Compound & Symmetry & Case & Method & Remark & Isotropic hyperfine coupling to arsenic-75 [MHz] & Axial hyperfine interaction parameter b for ⁷⁵As (where A∥ = a + 2b) [MHz] \\
\hline
zinc-blende gallium(III) arsenide & F$\bar{4}$3m, cubic & W$_{\mathrm{Ga}}$, charge 0, spin 1/2, about D2d symmetry, nucleus: As with 4 Ga at 2.45 to 2.46 Å, 6.17 Å from the atom with the most spin, mean of 4 alike & PBEsol on HSE06 geometries & the ground state is unsure; the isotropic part lacks core polarization; in a test radical the isotropic part was over 25% off the all-electron value & 11.3 & 1.73 \\